Calculated properties

When H interstitial in amorphous In-Ga-O (In:Ga = 1:1) (mean for O sites in In2Ga1 coordination) is calculated with DFT (r2SCAN) (remark: a learned potential made the glass; not checked against measurements), the energy relative to the mean O site, charge state +1 is -0.18 eV.
We ran transition-state theory on rev-vdW-DF2//r2SCAN+rVV10 on the etch step (*Ge)GeF3 + HCl(g) → *GeH + GeClF3(g) (HCl breaking the last Ge-Ge back bond; once the site has reacted with 2 HF) on Ge(100)(2×1) with two H atoms per dimer (one on each Ge) (A_cell = 1.28 nm²) (remark: r2SCAN+rVV10 missed its lab check on barriers; other bonds change too) and found that its log10 of the forward rate per vacant site (s⁻¹) from the gas at a reactant partial pressure of 1 Torr and 25 °C is -18.3, its log10 of the forward rate per vacant site (s⁻¹) from the gas at a reactant partial pressure of 1 Torr and 250 °C is -9.3, its log10 of the forward rate per vacant site (s⁻¹) from the gas at a reactant partial pressure of 1 Torr and 600 °C is -4.4, its log10 of the rate constant in s⁻¹ for passage from the adsorbed state through the TS at 25 °C is -13.0, its log10 of the rate constant in s⁻¹ for passage from the adsorbed state through the TS at 250 °C is -2.4 and its log10 of the rate constant in s⁻¹ for passage from the adsorbed state through the TS at 600 °C is 3.3.
When an O atom (bonded to 2 In and 2 Zn; 2.94 Å from the defect) at an O vacancy (charge 0; the missing O was bonded to 1 In and 3 Zn; nearest metals Zn at 1.7 Å, Zn at 1.8 Å, In at 2.0 Å, Zn at 2.4 Å and In at 3.3 Å) in a-InZnO (In:Zn = 1:3) is calculated with DFT (r2SCAN) (remark: such values missed their lab check; a learned potential made the glass), the ¹⁷O quadrupole coupling constant (C_Q) is 1.54 MHz and the electric-field-gradient (EFG) asymmetry η is 0.42.
When the reaction [C4H4S]* + Mo(CO)6 → [C4H4S]Mo(CO)5* + CO at a full inhibitor layer of thiophene (bound by thiophene → C4H4S*; 2.7 per nm²) on bare W(110) (1.48 nm² cell) is calculated with r2SCAN+rVV10 (remark: not checked against measurements; the top may be a constrained point on the way into the layer), the transition-state energy relative to the separated reactants is 0.11 eV.
When the gas-phase ion-pair formation e⁻ + InF(NH2)2 → In(NH2)2⁺ + F⁻ + e⁻ is calculated with B2GP-PLYP-D3(BJ)//ωB97X-D3(BJ) (remark: not checked against measurements), the thermodynamic energy threshold E_thr at 0 K is 8.16 eV.
When gas-phase abstraction from SiHCl3 by CH3 to form SiCl3 and CH4 is calculated with PBE0-D3(BJ)//ωB97X-D3(BJ), the enthalpy of reaction at 298 K is -61.4 kJ mol⁻¹.
We ran RPBE on r2SCAN geometries on Ru_Ta in Si2 Ta1 (space group P6_222) (remark: not checked against measurements) and found that its dissolution energy of Ru with elemental bulk Ru and Ta as reference states is 0.68 eV.
When the reaction I* + H* → HI(g) (recombinative desorption) at two bonded surface atoms (Ge-I and Ge-H) on otherwise H-covered Si(110) (1.25 nm² cell) is calculated with r2SCAN+rVV10 (remark: not checked against measurements), the ΔE to the non-interacting products (reaction energy) is 2.45 eV, the energy of reaction to the adsorbed products (desorption not included) is 2.02 eV and the E_des of the gaseous product is 0.43 eV.
We ran r2SCAN ΔSCF on r2SCAN+rVV10 geometries on a surface Al atom (bonded to 3 O, and to O of the adsorbate; 0.4 Å above the adsorbate-free surface's top heavy atom) beside intact adsorbed AlMe2(OiPr) on clean α-Al2O3(0001) slab (at a coverage of 0.73/nm²) (remark: its lab check passed, but had no case like this; at best metastable, as a reacted form is lower) and found that its Al 2p3/2 binding energy shift relative to the substrate peak is 0.19 eV, its Al 2p3/2 BE shift from the substrate line (initial-state part only) is -0.15 eV and its relaxation contribution to the Al 2p3/2 chemical shift with respect to the substrate peak is 0.34 eV.
When water-induced Si–O bond scission in aqueous Si(OSiH3)F2-OSiH3 (a molecular model of SiO2) (extra explicit H2O: 3, medium: pure water, mechanism: associative) is calculated with LC-ωPBE-D3(BJ)/SMD//B3LYP-D4 (remark: this method missed its lab check; in ωB97M-V/SMD it lies below a neighboring minimum, so is no barrier from that side), the G_rel of the 2nd TS (H transfer, 25 °C, reference: reactants at infinite separation) is 27.5 kJ mol⁻¹.
We ran RPBE on rescaled PBEsol geometries on the close-packed A-type ledge, whose riser is a square microfacet, on the (111) face (nitrogen termination) of N1 Ti1 (space group Fm-3m) (unreconstructed single-layer step, vicinal (223) surface, terrace width 12.0 Å, most stable edge termination in PBEsol at mid-range chemical potentials, lowest-coordinated atom 3-fold N, deficit of 0.33 N atoms per period relative to bulk plus terraces) (remark: the same calculation in r2SCAN+rVV10 missed its lab check; a single point with large forces left, so relaxing it would change the energy; the unreconstructed terrace may be unstable against steps) and found that its step-edge formation energy per repeat (Δμ at the centre of the window between the elemental limits) is -824 meV, its formation energy per unit length of step edge (chemical potentials centered between the pure-element bounds) is -272.3 meV/Å, its ledge energy per edge period in equilibrium with a pure titanium reservoir is -1336 meV and its ledge energy per edge period in equilibrium with a pure nitrogen reservoir is -313 meV.
We ran harmonic transition-state theory on rev-vdW-DF2 on Mo–Cl bond scission of MoCl* to Mo* + Cl* over Mo(110) (remark: this method missed its lab check on barriers) and found that its log₁₀ of the forward rate constant kf (s⁻¹) at 200 °C is 11.7, its log₁₀ of the forward rate constant kf (s⁻¹) at 300 °C is 11.9, its log₁₀ of the forward rate constant kf (s⁻¹) at 400 °C is 12.0 and its base-10 logarithm of the per-site reverse rate constant in s⁻¹ at 300 °C and unit coverages is 9.4.
We ran r2SCAN+rVV10 on an F atom (in F5W; bonded to W, and to Si of the surface; one of 2 alike) of reacted WF6 (split into F5W (on Co and Si) and F (on Si)) on bare CoSi2(111), ending in a Si-Co-Si trilayer (coverage 0.91 per nm²) (remark: other products may be lower) and found that its F–W bond length is 2.32 Å, its fluorine–silicon bond distance to the surface is 1.68 Å and its height above the topmost non-hydrogen atom of the adsorbate-free surface is 1.7 Å.
When the insertion reaction RhCl(CO)2 + SiF2 → Rh(SiClF2)(CO)2 in the gas phase is calculated with ωB97X-D3(BJ), the Hirshfeld charge of the rhodium atom in the product is 0.10 e and the Hirshfeld charge of the silicon atom in the product is 0.32 e.
When an O atom (bonded to 1 In and 2 Ga; 2.37 Å from the defect) at interstitial H (charge -1; as a hydroxyl; nearest metals Zn at 2.1 Å, Ga at 2.3 Å, Ga at 2.5 Å, In at 2.9 Å and In at 3.2 Å) in amorphous InGaZnO4 (cooled at 270 K/ps) is calculated with DFT (r2SCAN) (remark: such values missed their lab check; a learned potential made the glass; metals trap two of the electrons, and in HSE06 such forms are almost never as stable as charge +1; includes a lasting rearrangement of the glass), the ¹⁷O quadrupole coupling constant (C_Q) is 4.27 MHz and the electric-field-gradient (EFG) asymmetry η is 0.80.
We ran one-shot HSE06 on r2SCAN+rVV10 orbitals and geometries on an M-phase (P21/c) ZrO2 (-101) film with 8 layers of metal ions and vacuum on both sides (1 O replaced by NH on each surface per 35 Å² cell) (remark: not checked against measurements) and found that its E_surf (mean of both faces, relative to the crystal and free NH3 and H2O at 0 K) is 1.80 J m-2, its energy with respect to the bulk monoclinic (P21/c) phase and isolated NH3 and H2O molecules at 0 K is 498.1 meV per cation and its E_sub per O replaced by NH (referenced to the clean slab, NH3 consumed, H2O formed, negative if favored) is 0.966 eV.
When wurtzite AlN with Ga on 16.7% of the cation sites and Lu on 16.7% of the cation sites (stress-free, one quasi-random Al32Ga8Lu8N48 cell) is calculated with DFT (r2SCAN) (remark: not checked against measurements), the lattice parameter a is 3.223 Å and the c-axis length is 5.100 Å.
When the gas-phase reaction AlH2(iPr-amd) → AlH2(CH3CH(CH3)NC(CH3)NCHCH3) + CH3 (iPr-amd: N,N'-diisopropylacetamidinate) is calculated with r2SCAN+rVV10//PBE0-D3(BJ) (remark: not checked against measurements; a structure keeps a stray imaginary mode), the reaction enthalpy at 298 K is 284.6 kJ mol⁻¹.
When the reaction O-H* + MoCp2H2 → O-MoH2(C5H5)* + CpH (MoCp2H2 = bis(cyclopentadienyl)dihydridomolybdenum) on amorphous SiO2 surface with an OH density of 4.1 nm⁻² (in-plane cell area 1.45 nm²) is calculated with r2SCAN+rVV10 (remark: this method missed its lab check on barriers; one patch of a glass that a learned potential made; the adsorbed and transition states count from slightly different forms of the surface; the reference surface relaxed to a lower form; the slab has a lower form), the activation energy Ea referenced to the adsorbed state is 1.29 eV.
When gaseous Ge(OH)(Me-amd) (name: (N,N'-dimethylacetamidinato)(hydroxo)germanium) is calculated with binary-encounter-Bethe (BEB) theory on Hartree-Fock orbitals with an ωB97M-V threshold (remark: not checked against measurements), the ionization rate constant Kiz for Maxwellian electrons at Te = 2 eV is 7.4e-16 m³/s, the ionization rate constant Kiz for Maxwellian electrons at Te = 3 eV is 4.6e-15 m³/s, the ionization rate constant Kiz for Maxwellian electrons at Te = 5 eV is 2.6e-14 m³/s and the ionization rate constant Kiz for Maxwellian electrons at Te = 10 eV is 1.3e-13 m³/s.
We ran rev-vdW-DF2 on NH2N adsorbed on the Ru (0001) facet (remark: this method missed its lab check) and found that its formation energy with NH3(g) and H2(g) as reference states is 0.47 eV.
We ran ωB97M-V/SMD//B3LYP-D4 on the second transition state in the aqueous cleavage of the Si-Si bond of Si(OH)-Si under the dimer of a nine-atom cage cut from Si(100) and capped with H (a cluster model of silicon) by HF2⁻ (3 further explicit waters, etchant at 1 mol/L, associative path; at this point: Si-Si breaks) and found that its Si–Si(leaving group) Wiberg bond index is 0.16, its IAO atomic charge at the Si centre is 1.10 e and its IAO atomic charge on the departing Si atom is -0.31 e.
We ran ωB97X-D3(BJ) on the gas-phase addition MoOCl4 + BH3 → MoH(BH2O)Cl4 (remark: a species has a lower, rearranged form) and found that its Hirshfeld charge of the molybdenum atom in the product is 0.73 e and its Hirshfeld charge of the boron atom in the product is 0.22 e.
When an O atom (in HO2; bonded to H and O, and to Hf of the surface) of reacted H2O2 (split into HO2 (on Hf) and H (on O)) on bare monoclinic HfO2(-111) (coverage 0.76 per nm²) is calculated with r2SCAN on r2SCAN+rVV10 geometries (remark: other products may be lower), the atoms-in-molecules (AIM) charge on O in the ground state is -0.75 e.
When La_Zr in ordered Hf0.5Zr0.5O2 (space group Pc) (polar orthorhombic phase, Hf and Zr in alternate (001) planes, charge +2, spin 3/2, about C1 symmetry, nucleus: La with 8 O at 2.29 to 2.91 Å, part of the defect, 4.7 Å from the atom with the most spin) is calculated with r2SCAN on HSE06 geometries (remark: a lower, rearranged state exists; the ground state is unsure; the defect's images may have set the spin's place), the Voronoi spin population of the atom is 0.045 electrons.
When polar orthorhombic Hf0.5Zr0.5O2 (space group 29) with cation-site Sc at 6.25% and compensating O vacancies on 1.56% of the O sublattice ((001) film, in-plane biaxial strain -2%, a single quasi-random Hf15Zr15Sc2O63 configuration, best (lowest) unconstrained path found for reversing P in 32 f.u.) is calculated with r2SCAN+rVV10 (remark: not checked against measurements; the path passes a structure below both polar states), the ferroelectric switching energy barrier is 29.2 meV per formula unit.
We ran PBEsol ΔSCF on HSE06 geometries on a Zn atom (bonded to 5 O at 1.95 to 2.26 Å; 4.8 Å into the amorphous In3GaZn2O8 from the interface) in a stack of amorphous Al2O3 film on amorphous In3GaZn2O8 (remark: atoms' shifts narrowly missed their lab check; one small model of the interface) and found that its Zn 2p BE shift (reference: mean peak position inside the amorphous In3GaZn2O8 film) is 0.20 eV, its initial-state shift ΔEB of the Zn 2p level relative to its mean in the interior of the amorphous In3GaZn2O8 is -0.01 eV and its screening contribution to the Zn 2p binding energy shift relative to the average in the amorphous In3GaZn2O8 interior is 0.21 eV.
When the surface reaction CCCCC_ads → CCCC_ads + C_ads at the Al/Ir-terminated (110) surface of IrAl is calculated with r2SCAN+rVV10//rev-vdW-DF2 (remark: not checked against measurements), the reaction energy at infinite separation of the adsorbed species is 0.24 eV.
When the splitting in aqueous solution, by the F⁻ anion with the NH4⁺ cation, of the Si–N bond in the Si(NHSiH3)2F-NHSiH3 cluster used to model silicon nitride (associative mechanism, 3 additional explicit waters, preformed etchant complex at 1 mol/L) is calculated with ωB97M-V/SMD//B3LYP-D4 (remark: this method missed its lab check), the ΔE_elec of the reactant complex vs. separated reactants is -38.1 kJ mol⁻¹, the TS1 electronic energy relative to the free reactants (Si-F bond forms) is -25.7 kJ mol⁻¹, the electronic energy of intermediate 1 (adduct) referenced to the infinitely separated reactants is -69.7 kJ mol⁻¹, the electronic energy of the second transition state (hydrogen transfer) with respect to the isolated reactants is -36.6 kJ mol⁻¹, the electronic energy of the second intermediate (adduct) relative to the isolated reactants is -52.3 kJ mol⁻¹ and the ΔEel of the Si–N bond-breaking transition state TS3 vs. separated reactants is -22.3 kJ mol⁻¹.
We ran RPBE on the hcp Ru(0001) / 14.7 O atoms per nm² / CsCl-type NiAl(110) junction (listed from the bottom up, matched at 13:7 surface cells, strained by up to 1.1%, close-packed rows parallel) (remark: the same calculation in r2SCAN missed its lab check; an idealized interface; the parted faces rebuild; a lower structure may exist) and found that its smallest work of separation among the possible fracture planes is 1.48 J m-2.
We ran DFT (r2SCAN) on Si3Ge (space group P-4m2) in which Sb replaces 3.12% of the Ge atoms (3.8×10²⁰ cm⁻³) (chemically ordered alloy, periodic neutral impurities, r2SCAN lattice of the undoped host, spin-orbit coupling neglected) (remark: not checked against measurements) and found that its rms electron–defect scattering matrix element of the dopant multiplied by supercell volume Ω, for q = 0.57 Å⁻¹ at 0.21 eV from the conduction band edge is 3 eV Å³.
When the aqueous complexation of [Cu(NH3)4(H2O)2]²⁺ by NH3 yielding [Cu(NH3)5]²⁺ + 2 H2O is calculated with PBE0-D3(BJ)/SMD//B3LYP-D4 with no outer waters (remark: the same calculation in ωB97M-V/SMD missed its lab check; the method's mean absolute error on like measurements is 8.8 log units), the log₁₀ K_bind (25 °C) is 3.4.